Relaxed structures from a DFT study of Ti substituting for Co at the coincidence interface of B20 CoSi(001) with O-terminated α-quartz SiO2(0001)

They can include metastable forms and reference structures, such as a clean host or a free molecule. Learned potentials proposed many of the starting structures, and made any amorphous part.

A periodic cell (Co80O84Si116Ti, net moment 19.5 μB), relaxed in r2SCAN with the first 53 atoms held:
281
Lattice="8.7644 0 0 -4.3822 17.5288 0 0.4487 0.4788 22.386" pbc="T T T"
Si 4.961 2.106 0.055
Si 5.24 7.024 0.192
Co 1.742 8.999 0.379
Si 0.798 11.449 0.407
Si 0.875 2.585 0.453
Si -3.545 15.672 0.505
Si 0.904 15.664 0.513
Co 1.72 0.313 0.612
Co 6.08 4.742 0.554
Co 1.71 4.808 0.555
Si 0.775 6.864 0.585
Co 6.117 9.206 0.722
Co 1.696 13.531 0.729
Co 6.09 0.322 0.773
Co -2.66 13.545 0.801
Si -0.496 4.602 1.247
Si 8.269 0.207 1.279
Si -0.508 8.976 1.32
Si 3.877 13.313 1.329
Si 3.868 0.141 1.441
Co 3.057 2.437 1.383
Si 3.843 4.599 1.356
Co -1.408 6.84 1.446
Co 3.075 6.915 1.446
Si 3.875 9.056 1.356
Co -1.292 11.284 1.366
Si -0.504 13.457 1.439
Co 7.423 2.461 1.516
Co 2.893 11.208 1.535
Co -1.381 15.606 1.588
Co 3.031 15.618 1.562
Si 5.923 9.866 20.24
Si 1.779 1.91 20.289
Si 1.935 6.838 20.293
Si 1.665 12.05 20.29
Si -2.712 14.77 20.303
Si 1.408 17.558 20.334
Si 5.902 5.007 20.362
O 5.599 11.293 20.96
O 2.257 5.487 21.055
O 2.32 0.68 21.152
O 5.605 1.396 21.216
O 0.958 2.953 21.24
O -2.026 13.551 21.185
O 5.63 6.295 21.336
O 5.339 15.816 21.296
O 1.158 16.252 21.252
O 1.503 8 21.426
O 6.083 8.739 21.401
O 1.635 10.843 21.438
O 1.351 13.187 21.415
O 6.093 3.86 21.544
Si -2.283 12.115 22.076
Co 0.81 1.558 2.71
Si 1.699 3.791 2.707
Si 6.037 3.771 2.696
Co 0.805 5.912 2.741
Co 5.171 5.905 2.722
Si 6.025 8.141 2.743
Si 1.685 8.164 2.705
Co 0.771 10.27 2.663
Co 5.182 1.578 2.759
Co 5.175 10.329 2.785
Si -2.739 12.509 2.768
Si 1.652 12.555 2.786
Co 0.789 14.714 2.841
Co 5.142 14.7 2.799
Si -2.726 16.946 2.789
Si 1.688 16.935 2.803
Si -1.339 5.946 3.542
Si -1.369 10.337 3.527
Si 3.029 1.591 3.567
Si 7.438 1.589 3.584
Co 3.927 3.712 3.636
Si 3.039 5.958 3.562
Co -0.436 8.096 3.629
Co 3.929 8.092 3.644
Si 3.034 10.335 3.577
Si -1.365 14.723 3.632
Si 3.032 14.734 3.625
Co -0.42 3.702 3.661
Co -0.456 12.46 3.654
Co 3.907 12.479 3.702
Co -0.435 16.88 3.695
Co 3.929 16.882 3.712
Co 1.697 0.282 4.949
Co 6.141 0.278 4.937
Co 1.729 4.62 4.917
Co 6.13 4.623 4.887
Si 5.239 6.753 4.949
Co 1.717 9.039 4.883
Co 6.09 9.005 4.895
Co -2.691 13.413 4.931
Co 1.734 13.39 4.94
Si 0.857 2.394 5.02
Si 5.246 2.42 4.957
Si 0.857 6.76 4.954
Si 0.832 11.152 4.961
Si 5.238 11.16 4.976
Si -3.562 15.555 5.033
Si 0.853 15.557 5.03
Si -0.543 8.979 5.749
Si 3.833 0.197 5.803
Co 2.991 2.44 5.841
Si -0.51 4.574 5.805
Si 3.863 4.575 5.798
Co -1.376 6.809 5.795
Co 2.992 6.825 5.805
Si 3.853 8.959 5.771
Co -1.396 11.204 5.819
Co 2.943 11.233 5.847
Si -0.522 13.341 5.775
Si 3.852 13.376 5.832
Co -1.422 15.612 5.81
Si 8.251 0.221 5.888
Co 7.371 2.474 5.861
Co 2.974 15.638 5.886
Co 5.19 1.492 7.037
Co 0.777 5.886 7.098
Co 5.214 5.898 7.091
Si 6.053 8.142 7.105
Co 0.818 10.242 7.062
Co 5.133 10.282 7.088
Co 0.82 14.639 7.11
Co 0.792 1.501 7.236
Si 1.69 8.128 7.158
Si -2.752 12.511 7.168
Co 5.105 14.712 7.212
Si 1.672 3.72 7.254
Si 6.096 3.736 7.295
Si -2.728 16.887 7.285
Si 1.69 16.886 7.345
Si 1.65 12.479 7.366
Si -1.418 14.609 7.759
Si 3.068 6.004 7.927
Co -0.456 8.119 7.947
Si 3.173 1.512 7.954
Si 7.237 1.539 7.967
Co 3.928 3.747 8.004
Si 7.446 6.021 7.961
Co 3.908 8.098 8.043
Si 2.999 10.306 7.951
Si -1.256 10.402 8.007
Co -0.548 12.542 7.988
Co 3.897 12.465 7.991
Si 2.926 14.662 8.004
Co -0.461 16.751 8.011
Co -0.43 3.602 8.304
Co 3.884 16.966 8.316
Co 6.134 9.073 9.16
Co 6.221 4.764 9.321
Co 1.728 4.9 9.273
Si 5.326 6.868 9.349
Co -2.727 13.353 9.339
Co 2.006 0.256 9.395
Co 1.761 8.97 9.364
Si 5.244 11.108 9.421
Co 5.444 0.749 9.457
Co 2.047 2.706 9.509
Si 0.831 6.954 9.514
Co 0.682 11.132 9.481
Si 0.164 1.597 9.622
Co 1.871 13.32 9.626
Co 1.617 15.929 9.57
Co -0.322 14.538 9.655
Si -2.655 15.607 9.67
Co 3.982 14.977 9.948
Si 4.089 4.808 9.951
Si -0.522 9.17 10.039
Co 2.97 11.072 10.02
Si -0.438 4.941 10.184
Co -1.327 7.07 10.167
Si 4.031 9.063 10.162
Co 3.019 6.763 10.294
Si -0.947 12.437 10.399
Si -0.501 16.777 10.409
Si 3.766 1.791 10.495
Ti 6.582 2.557 10.523
Si 3.033 17.398 10.47
Si 4.138 12.821 10.643
Si 1.934 5.121 11.443
Si 1.616 14.665 11.4
Si 1.66 10.036 11.454
O 4.063 8.079 11.586
O 0.209 4.986 11.897
O 4.215 2.48 11.952
O 7.133 6.858 12.046
O -1.253 12.103 11.992
O -0.924 16.734 12.026
O 3.68 17.464 11.993
O 0.158 9.944 12.2
O 7.056 2.306 12.305
O 4.509 12.711 12.254
O 2.971 14.77 12.347
O 0.528 14.671 12.631
O 2.553 4.384 12.751
O 2.476 9.654 12.838
Si -0.666 6.03 12.968
Si 7.944 1.172 13.063
Si 3.637 8.572 13.101
Si -0.56 11.121 13.077
Si 3.708 3.349 13.241
Si 3.817 13.746 13.28
Si -0.315 15.893 13.27
O 0.576 1.877 13.51
O 0.517 6.877 13.664
O 4.862 9.28 13.829
O 4.907 4.205 13.876
O 0.509 11.971 13.919
O 3.075 7.35 13.996
O 4.89 14.664 14.015
O 7.417 5.054 14.054
O -1.556 10.366 14.066
O 0.595 16.956 14.057
O 3.058 2.332 14.303
O 2.946 12.906 14.334
O -1.366 15.242 14.284
O 7.348 0.49 14.404
Si 1.55 1.998 14.803
Si 1.667 7.088 14.773
Si 6.127 4.55 14.884
Si 6.045 9.609 14.861
Si 1.623 12.313 15.03
Si -2.64 14.624 15.033
Si 1.743 17.264 15.135
O 1.536 0.56 15.516
O 6.557 8.229 15.531
O -2.385 13.104 15.528
O 6.501 3.211 15.698
O 1.804 5.758 15.659
O 1.294 8.377 15.67
O 1.131 3.183 15.828
O 2.006 10.952 15.807
O 2.172 15.86 15.825
O 5.71 5.733 15.912
O 5.536 10.618 16.016
O 1.069 13.435 16.056
O 5.557 0.764 16.238
O -3.032 15.532 16.297
Si 6.066 7.139 16.63
Si 1.518 9.653 16.629
Si 1.419 4.545 16.657
Si 5.875 12.062 16.662
Si 1.527 14.776 16.85
Si -3.035 17.079 16.754
Si 5.989 2.195 16.855
O 4.712 7.677 17.329
O 4.509 12.582 17.341
O 0.115 9.999 17.359
O 0.068 4.898 17.468
O 0.205 15.404 17.524
O 4.306 17.33 17.475
O 4.693 2.814 17.558
O 2.655 4.427 17.684
O 7.245 6.97 17.726
O 2.651 9.313 17.717
O -1.748 17.277 17.699
O -1.7 11.911 17.752
O 7.192 1.975 17.906
O 2.645 14.377 17.952
Si 3.821 8.465 18.418
Si -0.537 5.955 18.532
Si -0.623 10.93 18.45
Si 3.778 13.383 18.535
Si -0.671 16.374 18.489
Si 8.146 0.855 18.584
Si 3.75 3.638 18.565
O 0.702 1.561 19.136
O 4.746 9.525 19.218
O 0.469 11.833 19.232
O 0.321 17.455 19.156
O 0.659 6.75 19.259
O 4.906 14.198 19.331
O 4.71 4.694 19.353
O 3.193 7.421 19.458
O -1.414 9.975 19.491
O 3.044 12.301 19.509
O -1.483 15.409 19.492
O 3.043 2.655 19.597
O 7.308 5.163 19.609
O 2.901 17.593 19.703

A periodic cell (Co80O84Si116Ti, net moment 20.9 μB), relaxed in r2SCAN with the first 53 atoms held:
281
Lattice="8.7644 0 0 -4.3822 17.5288 0 0.4487 0.4788 22.386" pbc="T T T"
Si 4.961 2.106 0.055
Si 5.24 7.024 0.192
Co 1.742 8.999 0.379
Si 0.798 11.449 0.407
Si 0.875 2.585 0.453
Si -3.545 15.672 0.505
Si 0.904 15.664 0.513
Co 1.72 0.313 0.612
Co 6.08 4.742 0.554
Co 1.71 4.808 0.555
Si 0.775 6.864 0.585
Co 6.117 9.206 0.722
Co 1.696 13.531 0.729
Co 6.09 0.322 0.773
Co -2.66 13.545 0.801
Si -0.496 4.602 1.247
Si 8.269 0.207 1.279
Si -0.508 8.976 1.32
Si 3.877 13.313 1.329
Si 3.868 0.141 1.441
Co 3.057 2.437 1.383
Si 3.843 4.599 1.356
Co -1.408 6.84 1.446
Co 3.075 6.915 1.446
Si 3.875 9.056 1.356
Co -1.292 11.284 1.366
Si -0.504 13.457 1.439
Co 7.423 2.461 1.516
Co 2.893 11.208 1.535
Co -1.381 15.606 1.588
Co 3.031 15.618 1.562
Si 5.923 9.866 20.24
Si 1.779 1.91 20.289
Si 1.935 6.838 20.293
Si 1.665 12.05 20.29
Si -2.712 14.77 20.303
Si 1.408 17.558 20.334
Si 5.902 5.007 20.362
O 5.599 11.293 20.96
O 2.257 5.487 21.055
O 2.32 0.68 21.152
O 5.605 1.396 21.216
O 0.958 2.953 21.24
O -2.026 13.551 21.185
O 5.63 6.295 21.336
O 5.339 15.816 21.296
O 1.158 16.252 21.252
O 1.503 8 21.426
O 6.083 8.739 21.401
O 1.635 10.843 21.438
O 1.351 13.187 21.415
O 6.093 3.86 21.544
Si -2.283 12.115 22.076
Co 0.821 1.564 2.691
Co 5.19 1.572 2.742
Si 1.704 3.796 2.679
Si 6.039 3.772 2.678
Co 0.807 5.924 2.725
Co 5.178 5.917 2.712
Si 1.689 8.173 2.708
Si 6.031 8.151 2.747
Co 0.77 10.275 2.668
Co 5.175 10.332 2.791
Si -2.737 12.509 2.776
Si 1.654 12.556 2.796
Co 5.145 14.695 2.8
Si -2.72 16.942 2.781
Si 1.691 16.93 2.807
Co 0.789 14.709 2.85
Si 3.046 1.582 3.55
Si -1.332 5.961 3.535
Si 3.055 5.974 3.545
Si -1.368 10.343 3.538
Si 7.443 1.577 3.562
Co -0.419 3.708 3.641
Co 3.945 3.711 3.608
Co -0.435 8.107 3.632
Co 3.933 8.104 3.645
Si 3.034 10.34 3.586
Si -1.362 14.726 3.643
Si 3.034 14.732 3.632
Co -0.454 12.462 3.672
Co 3.908 12.477 3.712
Co -0.427 16.871 3.707
Co 3.942 16.879 3.687
Co 1.74 4.64 4.843
Co 1.728 0.268 4.931
Co 6.142 0.286 4.938
Si 0.876 2.378 4.946
Si 5.249 2.403 4.946
Co 6.139 4.622 4.851
Si 0.862 6.773 4.949
Si 5.249 6.766 4.946
Co 1.719 9.044 4.893
Co 6.091 9.013 4.907
Co -2.679 13.408 4.942
Si 0.83 11.155 4.986
Si 5.239 11.164 4.996
Co 1.725 13.39 4.956
Si -3.55 15.549 5.024
Si 0.85 15.554 5.054
Si 3.894 4.583 5.742
Si 3.85 0.194 5.845
Si 8.261 0.192 5.85
Co 3.051 2.398 5.798
Co 7.374 2.463 5.818
Si -0.508 4.604 5.765
Co -1.369 6.808 5.794
Co 2.997 6.821 5.799
Si -0.544 8.976 5.766
Si 3.854 8.957 5.786
Co -1.396 11.208 5.846
Si -0.522 13.351 5.815
Si 3.852 13.371 5.84
Co -1.407 15.616 5.846
Co 2.939 11.236 5.874
Co 2.975 15.623 5.872
Si 1.704 3.744 6.935
Co 0.777 1.538 7.121
Co 5.218 1.497 7.069
Co 0.841 5.887 7.117
Co 5.216 5.888 7.072
Si 6.057 8.138 7.117
Co 0.814 10.227 7.086
Co 5.128 10.287 7.112
Si 6.104 3.726 7.228
Si 1.693 8.111 7.172
Si -2.744 12.524 7.209
Co 0.796 14.681 7.171
Co 5.13 14.704 7.181
Si -2.724 16.915 7.23
Si 1.685 16.924 7.339
Si 1.631 12.486 7.383
Si -1.403 14.641 7.843
Si 3.072 5.969 7.944
Si 7.355 1.512 7.959
Co -0.374 3.717 7.994
Co 3.944 3.728 7.96
Si -1.276 5.985 7.965
Co -0.458 8.095 7.959
Si 2.988 10.288 7.974
Si -1.261 10.405 8.039
Co 3.885 12.482 8.017
Co -0.554 12.552 8.025
Si 2.931 14.686 7.969
Si 3.16 1.606 8.056
Co 3.905 8.083 8.052
Co -0.468 16.83 8.141
Co 3.898 16.916 8.167
Co 6.121 9.065 9.176
Co 1.768 0.362 9.25
Ti 1.733 4.313 9.268
Co 6.192 4.737 9.255
Si 5.313 6.834 9.341
Co 1.736 8.913 9.397
Co -2.724 13.386 9.365
Si 0.808 6.785 9.484
Co 0.687 11.112 9.486
Si 5.223 11.117 9.462
Co 1.725 16.02 9.496
Co 5.359 0.887 9.637
Si 0.474 2.094 9.64
Co 1.8 13.353 9.618
Si -2.688 15.702 9.659
Co 7.082 2.649 9.847
Co -0.381 14.792 9.845
Co 3.987 14.979 9.878
Si 4.113 4.731 9.984
Si -0.52 9.112 10.026
Co 2.951 11.064 10.023
Co 2.967 6.654 10.209
Co -1.36 7.03 10.193
Si 4.002 9.026 10.178
Si 3.153 17.686 10.248
Co 2.919 2.394 10.302
Si -0.563 4.795 10.314
Si -0.89 12.514 10.387
Si -0.779 17.343 10.492
Si 4.062 12.882 10.631
Si 1.617 14.801 11.348
Si 5.651 2.148 11.447
Si 1.806 4.979 11.529
Si 1.614 10.017 11.455
O 4.042 8.078 11.611
O 3.733 17.657 11.812
O 4.239 2.846 12.032
O -1.223 12.152 11.974
O 0.109 4.989 12.052
O 7.081 6.884 12.066
O -1.12 17.025 12.099
O 0.14 9.964 12.238
O 4.323 12.765 12.259
O 0.224 14.844 12.258
O 2.695 14.808 12.584
O 2.481 9.709 12.826
O 6.474 1.886 12.851
O 2.506 4.611 12.957
Si -0.746 6.08 13.041
Si 7.831 1.013 13.145
Si 3.616 8.603 13.111
Si -0.568 11.165 13.08
Si -0.446 16.011 13.174
Si 3.689 13.78 13.34
Si 3.62 3.525 13.402
O 0.324 1.948 13.588
O 0.427 6.933 13.748
O 4.847 9.289 13.855
O 0.502 12.022 13.927
O 3.013 7.404 14.008
O 4.834 14.682 13.986
O 0.626 16.872 14.002
O 7.294 5.123 14.115
O -1.587 10.424 14.061
O 2.891 2.349 14.215
O 4.769 4.283 14.199
O -1.426 15.277 14.206
O 3.135 17.571 14.393
O 2.941 12.909 14.465
Si 1.41 2.033 14.804
Si 1.632 7.09 14.805
Si 6.037 9.64 14.87
Si -2.683 14.647 14.986
Si 6.103 4.593 15.053
Si 1.604 12.267 15.08
Si 1.769 17.107 15.114
O 1.475 0.594 15.509
O 6.56 8.259 15.546
O -2.41 13.136 15.505
O 1.823 5.739 15.65
O 6.553 3.226 15.775
O 1.262 8.317 15.782
O 1.998 10.866 15.766
O 1.061 3.204 15.863
O 2.085 15.716 15.86
O 5.537 10.646 16.032
O 5.651 0.736 16.126
O 5.755 5.755 16.114
O 1.017 13.301 16.182
O -3.043 15.554 16.26
Si 1.399 4.565 16.674
Si 6.075 7.223 16.702
Si 1.484 9.637 16.668
Si 5.86 12.102 16.655
Si -3.05 17.091 16.739
Si 5.994 2.146 16.848
Si 1.459 14.676 16.924
O 4.693 7.774 17.328
O 0.073 10.049 17.341
O 4.487 12.612 17.33
O 4.659 2.739 17.518
O 0.049 4.981 17.46
O 4.304 17.308 17.496
O 0.144 15.348 17.557
O 2.643 4.403 17.689
O -1.742 17.284 17.664
O 7.243 7.092 17.815
O 2.59 9.349 17.8
O -1.722 11.967 17.76
O 7.154 1.921 17.942
O 2.593 14.35 18.033
Si 3.791 8.5 18.447
Si -0.647 10.974 18.447
Si 3.757 3.604 18.543
Si -0.688 16.382 18.488
Si 8.145 0.829 18.608
Si -0.55 6.014 18.551
Si 3.769 13.373 18.557
O 0.699 1.559 19.137
O 0.339 17.449 19.133
O 4.718 9.549 19.25
O 0.462 11.854 19.235
O 4.738 4.649 19.326
O 0.662 6.78 19.271
O 4.906 14.193 19.335
O 3.203 7.409 19.461
O -1.428 9.997 19.475
O 3.059 12.271 19.525
O -1.502 15.447 19.511
O 3.048 2.64 19.593
O 7.308 5.186 19.612
O 2.916 17.571 19.738

A slab (Co80O84Si116Ti, net moment 18.1 μB), relaxed in r2SCAN with the first 53 atoms held:
281
Lattice="8.7644 0 0 -4.3822 17.5288 0 0 0 35.24" pbc="T T F"
Si 1.779 1.91 15.223
Si 1.935 6.838 15.227
Si 5.923 9.866 15.174
Si 1.665 12.05 15.224
Si -2.712 14.77 15.237
Si 5.79 0.029 15.268
Si 5.902 5.007 15.296
O 5.599 11.293 15.894
O 2.257 5.487 15.989
O 2.32 0.68 16.086
O -2.026 13.551 16.119
O 5.605 1.396 16.151
O 0.958 2.953 16.174
O -3.425 15.816 16.23
O 1.158 16.252 16.186
O 5.63 6.295 16.271
O 6.083 8.739 16.335
O 1.351 13.187 16.349
O 1.503 8 16.36
O 1.635 10.843 16.373
O 6.093 3.86 16.478
Si -2.283 12.115 17.011
Si 5.41 2.585 17.376
Si 5.689 7.503 17.513
Co 2.191 9.478 17.699
Si 1.246 11.928 17.727
Si 1.324 3.064 17.773
Si 1.353 16.142 17.834
Si -3.097 16.15 17.826
Co 2.169 0.791 17.932
Co 6.529 5.221 17.875
Co 2.159 5.287 17.875
Si 1.224 7.343 17.906
Co -2.199 9.685 18.043
Co 2.145 14.01 18.05
Co 6.538 0.801 18.093
Co -2.212 14.024 18.121
Si -0.047 0.686 18.599
Si -0.047 5.081 18.567
Si -0.059 9.455 18.641
Si 4.325 13.792 18.649
Co 3.506 2.916 18.703
Si 4.292 5.077 18.677
Si 4.324 9.534 18.676
Co -0.844 11.763 18.687
Si 4.316 0.619 18.761
Co 7.871 2.94 18.836
Co -0.959 7.318 18.767
Co 3.523 7.393 18.766
Si -0.055 13.936 18.759
Co 3.342 11.687 18.855
Co -0.933 16.084 18.909
Co 3.48 16.097 18.883
O 3.843 3.489 6.537
O -0.762 5.771 6.505
O 3.688 8.125 6.611
O -0.451 11.111 6.557
O -0.42 16.071 6.574
O 7.14 1.265 6.731
O 3.519 12.847 6.785
O 6.396 2.262 7.751
O 1.088 4.45 7.751
O 1.148 9.532 7.791
O 1.084 14.439 7.927
O 2.405 15.053 7.932
O 2.388 5.028 8.035
Si -0.183 5.533 7.993
Si 3.531 3.784 8.1
Si 3.53 8.798 8.071
O 2.455 10.096 8.079
Si -0.075 10.658 8.058
Si 3.467 13.756 8.114
Si -0.1 15.622 8.087
Si 7.649 1.362 8.267
O 4.852 14.472 8.535
O 0.299 2 8.615
O 4.865 9.467 8.676
O 0.43 6.814 8.755
O -1.314 9.951 8.806
O -1.335 14.917 8.846
O 2.893 2.534 8.914
O 4.759 4.418 8.933
O 7.416 4.907 8.924
O 0.468 11.816 9.04
O 0.449 16.805 9.043
O 3.003 7.64 9.074
O 7.362 0.179 9.312
O 2.985 12.823 9.346
Si 6.142 9.565 9.649
Si -2.714 14.599 9.605
Si 1.508 2.201 9.672
Si 6.116 4.526 9.795
Si 1.614 7.2 9.771
Si 1.658 12.227 10.037
Si 1.664 17.11 10.048
O 6.434 8.153 10.387
O -2.513 13.223 10.434
O 1.642 0.842 10.513
O 6.429 3.107 10.525
O 1.102 8.459 10.646
O 1.17 3.411 10.688
O -3.091 15.756 10.665
O 1.899 5.976 10.786
O 5.811 10.656 10.804
O 2.121 15.773 10.826
O 5.868 5.641 10.948
O 2.116 10.937 10.896
O 5.53 0.691 11.112
O 1.068 13.341 11.062
Si -2.837 12.09 11.519
Si -2.984 17.125 11.494
Si 1.472 4.676 11.627
Si 6.085 7.115 11.561
Si 1.506 9.65 11.634
Si 5.979 2.115 11.723
Si 1.544 14.668 11.844
O 4.733 7.597 12.311
O 4.552 12.431 12.31
O 0.129 10.049 12.372
O 4.407 17.282 12.363
O 4.731 2.749 12.513
O 0.102 4.94 12.451
O -1.694 17.083 12.465
O 2.692 4.416 12.649
O -1.657 12.009 12.643
O 0.272 15.274 12.618
O 7.236 1.896 12.722
O -1.485 7.052 12.669
O 2.619 9.187 12.701
O 2.718 14.29 12.894
Si 8.18 0.796 13.448
Si 3.839 8.402 13.372
Si -0.638 11.012 13.387
Si -0.65 16.327 13.415
Si 3.779 3.596 13.49
Si -0.538 6.009 13.468
Si 3.832 13.283 13.467
O 0.699 1.521 14.086
O 0.284 17.456 14.109
O 0.655 6.791 14.222
O 4.75 9.492 14.163
O 0.442 11.906 14.204
O 4.721 4.651 14.303
O 4.941 14.137 14.267
O -1.427 10.051 14.434
O 3.053 2.633 14.54
O 3.241 7.379 14.456
O 3.068 12.245 14.478
O -1.494 15.452 14.475
O 7.267 0.054 14.585
O 7.304 5.21 14.551
Co 1.252 2.03 20.025
Si 6.478 4.244 20.007
Si 2.144 4.276 20.014
Co 1.26 6.412 20.045
Co 5.623 6.394 20.026
Si 2.137 8.651 20.026
Co 1.223 10.753 19.994
Co 5.622 2.046 20.089
Si 6.484 8.63 20.066
Co 5.627 10.809 20.118
Si -2.285 12.993 20.101
Si 2.11 13.038 20.117
Co -3.166 15.181 20.127
Si -2.28 17.411 20.121
Si 2.13 17.412 20.129
Co 1.237 15.189 20.175
Si 3.477 2.068 20.886
Si 7.874 2.067 20.904
Co 4.375 4.189 20.943
Si -0.886 6.437 20.852
Si 3.492 6.445 20.863
Si -0.911 10.834 20.863
Si 3.489 10.826 20.913
Si 3.49 15.206 20.949
Co 0.023 4.182 20.963
Co 0.008 8.594 20.964
Co 4.386 8.583 20.972
Co 0.007 12.949 21.005
Co 4.362 12.952 21.039
Si -0.917 15.207 20.977
Co 0.007 17.35 21.048
Co 4.375 17.354 21.038
Co 2.189 5.116 22.212
Co 6.565 5.112 22.174
Si 1.312 7.253 22.248
Co -2.206 9.504 22.226
Co 2.181 9.524 22.211
Co 2.164 0.752 22.26
Co 6.571 0.757 22.276
Si 1.309 2.875 22.3
Si 5.668 2.882 22.295
Si 5.701 7.252 22.258
Si 1.286 11.63 22.316
Si 5.705 11.646 22.337
Co -2.221 13.881 22.279
Co 2.197 13.883 22.287
Si -3.089 16.025 22.358
Si 1.289 16.033 22.377
Si -0.074 5.083 23.068
Si 4.316 5.061 23.078
Co -0.935 7.32 23.113
Co 3.449 7.302 23.114
Si -0.086 9.467 23.105
Si 4.327 9.452 23.113
Si -0.085 13.841 23.142
Si -0.071 0.696 23.175
Si 4.268 0.683 23.193
Co 3.444 2.911 23.165
Co 7.793 2.944 23.156
Co -0.935 11.684 23.193
Co 3.422 11.7 23.195
Si 4.335 13.826 23.18
Co -0.975 16.108 23.217
Co 3.419 16.093 23.212
Co 5.606 2.001 24.429
Si 2.121 4.234 24.445
Co 1.251 6.379 24.366
Co 5.633 6.385 24.383
Co 1.286 10.704 24.424
Co 1.232 2.009 24.463
Si 6.515 4.265 24.502
Si 2.149 8.584 24.452
Si 6.537 8.627 24.497
Co 5.629 10.762 24.466
Co 1.276 15.133 24.469
Co -3.163 15.16 24.516
Si 2.126 12.944 24.61
Si -2.248 13 24.596
Si 2.107 17.4 24.634
Si -2.299 17.368 24.674
Si 7.883 2.123 25.33
Co 4.383 4.226 25.313
Co -0.001 4.261 25.304
Si -0.856 6.466 25.281
Si 3.521 6.455 25.277
Co 4.4 8.545 25.299
Co 0.025 8.578 25.303
Co -0.043 13.035 25.331
Si -0.943 15.143 25.25
Si 3.481 15.106 25.327
Si 3.472 2.105 25.357
Si 3.497 10.798 25.367
Si -0.782 10.855 25.43
Co 4.402 12.923 25.424
Co 4.296 17.39 25.446
Co -0.034 17.341 25.521
Co 2.159 5.18 26.487
Co 6.562 5.211 26.571
Co 2.231 9.372 26.578
Co -2.177 9.515 26.594
Co 2.161 0.858 26.731
Co 6.502 1.022 26.688
Co 1.138 11.46 26.848
Co 2.217 13.69 26.781
Co -2.235 13.909 26.831
Co 2.209 16.273 26.76
Si 1.244 3.004 26.867
Si 1.267 7.277 26.868
Si 5.664 7.312 26.861
Si 5.718 11.59 26.939
Si 5.635 3.096 26.954
Co 0.267 15.055 27.15
Co 7.839 3.124 27.449
Co -0.913 7.365 27.424
Si -1.514 16.332 27.405
Si 4.371 1 27.538
Co 3.409 3.146 27.505
Si 4.421 5.204 27.456
Co 3.45 7.258 27.455
Si 4.377 9.393 27.516
Si -0.051 9.479 27.528
Co 3.464 11.497 27.514
Si -0.094 1.01 27.591
Si -0.035 5.21 27.566
Si -0.33 12.929 27.608
Ti 4.666 16.07 27.571
Si 4.372 13.516 27.779
Si 2.429 15.06 28.632
Si 2.44 5.535 28.766
Si 1.943 10.335 28.752
